{"compound": "SrBiCoRuO6", "space_group": "Pc, No. 7", "method": "r2SCAN", "mean Co spin magnetic moment including the spin polarization it induces [μB]": 2.97, "mean Ru spin magnetic moment including the spin polarization it induces [μB]": 2.79}
{"compound": "MnGe2", "space_group": "I4/mcm, No. 140", "method": "r2SCAN", "remark": "With all its spins parallel, the crystal lies 18 meV per spin above this order in r2SCAN, which is far more than in the model. So its spins don't follow the model, and none of these values can be relied on", "mean Mn spin magnetic moment including the spin polarization it induces [μB]": 2.36}
{"compound": "SmCu3Fe4O12", "space_group": "Im-3", "method": "r2SCAN", "mean Fe spin magnetic moment including the spin polarization it induces [μB]": 4.65}
{"compound": "YMnW2O8", "space_group": "P-1, No. 2", "method": "r2SCAN", "mean Mn spin magnetic moment including the spin polarization it induces [μB]": 4.83}
{"compound": "KEuPSe4", "space_group": "P2_1/m, No. 11", "method": "r²SCAN+U", "mean Eu spin magnetic moment including the spin polarization it induces [μB]": 6.97}
{"compound": "GdVO3", "space_group": "Pc, No. 7", "method": "r2SCAN", "mean Gd spin magnetic moment including the spin polarization it induces [μB]": 6.96, "mean V spin magnetic moment including the spin polarization it induces [μB]": 1.8}
{"compound": "NaNiF3", "space_group": "Pnma, No. 62", "method": "r²SCAN+U", "mean Ni spin magnetic moment including the spin polarization it induces [μB]": 2}
{"compound": "double perovskite La2MnCrO6", "method": "r²SCAN+U", "mean Mn spin magnetic moment including the spin polarization it induces [μB]": 4, "mean Cr spin magnetic moment including the spin polarization it induces [μB]": 3}
{"compound": "CrPTe", "space_group": "P213", "method": "r2SCAN", "mean Cr spin magnetic moment including the spin polarization it induces [μB]": 3}
{"compound": "Eu4Ir", "space_group": "I4_1/amd, No. 141", "method": "r²SCAN+U", "mean Eu spin magnetic moment including the spin polarization it induces [μB]": 7.33}
{"compound": "Sr4NiRuO8", "space_group": "Cmmm, No. 65", "method": "r2SCAN", "mean Ni spin magnetic moment including the spin polarization it induces [μB]": 0.91, "mean Ru spin magnetic moment including the spin polarization it induces [μB]": 3.07}
{"compound": "NaCaMnO4", "space_group": "Cmcm", "method": "r²SCAN+U", "mean Mn spin magnetic moment including the spin polarization it induces [μB]": 2}
{"compound": "NiRh2", "space_group": "Immm", "method": "r2SCAN", "mean Ni spin magnetic moment including the spin polarization it induces [μB]": 0.75, "mean Rh spin magnetic moment including the spin polarization it induces [μB]": 0.46}
{"compound": "CaFe2Br8", "space_group": "C2/m, No. 12", "method": "r²SCAN+U+rVV10", "mean Fe spin magnetic moment including the spin polarization it induces [μB]": 5}
{"compound": "Sr2NiN2", "space_group": "I4/mmm", "method": "r2SCAN", "mean Ni spin magnetic moment including the spin polarization it induces [μB]": 1.88}
{"compound": "FeF3", "space_group": "Pm-3m", "method": "r²SCAN+U", "mean Fe spin magnetic moment including the spin polarization it induces [μB]": 5}
{"compound": "GdSbAt6", "space_group": "C2, No. 5", "method": "r²SCAN+rVV10", "mean Gd spin magnetic moment including the spin polarization it induces [μB]": 7}
{"compound": "FeCuP", "space_group": "P4/nmm, No. 129", "method": "r2SCAN", "remark": "With all its spins parallel, the crystal lies 22 meV per spin above this order in r2SCAN, which is far less than in the model. So its spins don't follow the model, and none of these values can be relied on", "mean Fe spin magnetic moment including the spin polarization it induces [μB]": 1.08}
{"compound": "SrAg2GaF8", "space_group": "P2/m, No. 10", "method": "r2SCAN", "mean Ag spin magnetic moment including the spin polarization it induces [μB]": 0.50}
{"compound": "BaCu2(AsO4)2", "space_group": "P-1, No. 2", "method": "r²SCAN+U", "mean Cu spin magnetic moment including the spin polarization it induces [μB]": 1}
{"compound": "Ba2ZrTcO6", "space_group": "Fm-3m, No. 225", "method": "r2SCAN", "mean Tc spin magnetic moment including the spin polarization it induces [μB]": 2.89}
{"compound": "BiCr(PO4)2", "space_group": "P-3m1, No. 164", "method": "r²SCAN+U", "mean Cr spin magnetic moment including the spin polarization it induces [μB]": 3}
{"compound": "TbCoGe", "space_group": "Pnma", "method": "r2SCAN", "mean Co spin magnetic moment including the spin polarization it induces [μB]": 1.16}
{"compound": "C26H24MnN6O2S2", "space_group": "P-1, No. 2", "method": "r²SCAN+rVV10", "mean Mn spin magnetic moment including the spin polarization it induces [μB]": 5}
{"compound": "Bi4MnSe7", "space_group": "Cm, No. 8", "method": "r²SCAN+rVV10", "mean Mn spin magnetic moment including the spin polarization it induces [μB]": 5}
{"compound": "Cs2AgGdCl6", "space_group": "Fm-3m", "method": "r²SCAN+rVV10", "mean Gd spin magnetic moment including the spin polarization it induces [μB]": 7}
{"compound": "SmCoSi", "space_group": "P4/nmm, No. 129", "method": "r2SCAN", "mean Co spin magnetic moment including the spin polarization it induces [μB]": 0.58}
{"compound": "CdTcO4", "space_group": "C2/c, No. 15", "method": "r2SCAN", "mean Tc spin magnetic moment including the spin polarization it induces [μB]": 0.78}
{"compound": "SrGd2O4", "space_group": "Fd-3m, No. 227", "method": "r2SCAN", "mean Gd spin magnetic moment including the spin polarization it induces [μB]": 7}
{"compound": "MnIrCl6", "space_group": "C2, No. 5", "method": "r2SCAN", "mean Mn spin magnetic moment including the spin polarization it induces [μB]": 3.99}
{"compound": "CsRb5ZnFeO5", "space_group": "Cm", "method": "r²SCAN+U", "mean Fe spin magnetic moment including the spin polarization it induces [μB]": 4}
{"compound": "V3Cr3Ga2", "space_group": "R32, No. 155", "method": "r2SCAN", "mean V spin magnetic moment including the spin polarization it induces [μB]": 2.07, "mean Cr spin magnetic moment including the spin polarization it induces [μB]": 2.58}